r2SCAN predicts that GaN [No. 186] (wurtzite phase, under pure shear stress on the (101̄1) plane in the [1̄21̄0] direction) has a shear stress (true) at 1.4% applied shear strain of 1.51 GPa, a shear stress (true) at 3.5% applied shear strain of 3.81 GPa, a shear stress (true) at 7% applied shear strain of 7.56 GPa, a shear stress (true) at 10.5% applied shear strain of 11.1 GPa, a shear stress (true) at 14% applied shear strain of 14.3 GPa and a shear stress (true) at 17.5% applied shear strain of 17.2 GPa.

RPBE predicts that an ordered alloy formed by replacing 1 out of every 2 Si atoms with Ge in Si [No. 227] (SiGe (F4̄3m), uncharged cell, pure shear stress on (111) along [112̄], other stresses zero) has a shear stress (true) at 1.4% applied shear strain of 0.66 GPa, a shear stress (true) at 3.5% applied shear strain of 1.60 GPa, a shear stress (true) at 7% applied shear strain of 3.03 GPa, a shear stress (true) at 10.5% applied shear strain of 4.25 GPa, a shear stress (true) at 14% applied shear strain of 5.17 GPa and a shear stress (true) at 17.5% applied shear strain of 5.82 GPa.

r2SCAN predicts that AlN [No. 186] (wurtzite phase, under pure shear stress on the (112̄0) plane in the [0001] direction) has a shear stress (true) at 21% applied shear strain of 24.1 GPa and a shear stress (true) at 24.5% applied shear strain of 26.9 GPa.

r2SCAN predicts that an ordered alloy formed by replacing 1 out of every 4 As atoms with P in GaAs [No. 216] (Ga₄As₃P (P4̄3m), uncharged cell, pure shear stress on (111) along [112̄], other stresses zero) has a shear stress (true) at 1.4% applied shear strain of 0.58 GPa, a shear stress (true) at 3.5% applied shear strain of 1.38 GPa, a shear stress (true) at 7% applied shear strain of 2.61 GPa, a shear stress (true) at 10.5% applied shear strain of 3.63 GPa, a shear stress (true) at 14% applied shear strain of 4.51 GPa and a shear stress (true) at 17.5% applied shear strain of 5.21 GPa.

r2SCAN predicts that Ta [Im-3m] (in shear on (110) along [1-11], other stresses relaxed) (remark: the structure may change to another form before the highest stress) has a shear stress (true) at 12.2% applied shear strain of 5.14 GPa, a shear stress (true) at 14% applied shear strain of 5.40 GPa, a shear stress (true) at 17.5% applied shear strain of 6.69 GPa, a shear stress (true) at 21% applied shear strain of 7.46 GPa, a shear stress (true) at 22.8% applied shear strain of 7.42 GPa and a shear stress (true) at 24.5% applied shear strain of 6.89 GPa.